First-principles data

HSE06 run on diamond-cubic Ge [Fd-3m], C on Ge's site next to a vacancy of Ge, at the measured lattice, charge -3, spin 1/2, about Cs symmetry, nucleus: Ge with 4 Ge at 2.45 Å, 6.43 Å from the atom with the most spin, mean of 3 alike (remark: the isotropic part lacks core polarization) finished: ⁷³Ge A-tensor principal component with the smallest absolute value = -1.33 MHz, ⁷³Ge hyperfine principal value A2 (ordered by magnitude) = -1.34 MHz, principal ⁷³Ge HFCC of greatest magnitude = -3.02 MHz
HSE06 run on rutile GeO2 [P42/mnm], Y_{Ge} defect, charge 0, spin 1/2, about Cs symmetry, nucleus: Ge with 6 O at 1.79 to 1.93 Å, 1.93 Å from the atom with the most spin (remark: the isotropic part lacks core polarization) finished: ⁷³Ge A-tensor principal component with the smallest absolute value = 6.77 MHz, ⁷³Ge hyperfine principal value A2 (ordered by magnitude) = 7.21 MHz, principal ⁷³Ge HFCC of greatest magnitude = 7.66 MHz